Calculations on As on O's site in monoclinic ZrO2 [P21/c] (charge +1, on the O site with 3 Zr at 2.05 to 2.16 Å, atom: O with 1 As at 1.97 Å and 3 Zr at 2.13 to 2.35 Å, 2.0 Å from the defect) with PBEsol ΔSCF on r²SCAN geometries (remark: such values missed their lab check) yield an O 1s core-level shift relative to the same site in the perfect crystal of 0.98 eV and a ΔE_B(O 1s) relative to the perfect-crystal O site average of 0.75 eV. Calculations on the aqueous cleavage of the Ti-N bond of Ti(OOH)(OH)2-NHTi(OH)3 (a cluster model of titanium nitride in peroxide) by HF2⁻ (3 further explicit waters, etchant at 1 mol/L, a path on which the metal first binds the new group) with LC-ωPBE-D3(BJ)/SMD//B3LYP-D4 (remark: this method missed its lab check; includes the metal's uptake of water; the metal may hold too few waters; forms with a further bridge, which can be much lower, were left out) yield a complexation free energy at 25 °C (reactant complex minus separated reactants) of 12.7 kJ/mol, a Gibbs free energy of the first transition state (Ti-F bond formation and H transfer) relative to the separated reactants at 25 °C of 30.2 kJ/mol, a G(first intermediate) − G(separated reactants) at 25 °C (intermediate with the bond intact and a new non-water group on the metal) of -20.3 kJ/mol, a ΔG of TS2 vs. separated reactants (Ti–F formation, 25 °C) of -0.5 kJ/mol, a G_rel of intermediate 2 after coordination of a new non-water ligand to the metal and before bond cleavage (25 °C, reference: separated reactants) of -52.7 kJ/mol and a Gibbs free energy of TS3 (Ti-N bond cleavage) relative to the separated reactants at 25 °C of -27.6 kJ/mol. With HSE06, we obtain for B on S's site in free-standing monolayer 2H-MoS2 (remark: not checked against measurements) a formation energy when neutral (from α-B and α-S) of 4.11 eV. Calculations on an isolated pair of neutral O and Ru atoms (lowest electronic state found, spin-unrestricted) with scalar-relativistic PBE0 (remark: unlike r2SCAN's) yield an excess of α over β electrons at an interatomic distance of 0.6 Å of 0.00 and an excess of α over β electrons at an interatomic distance of 1.3 Å of 0.00.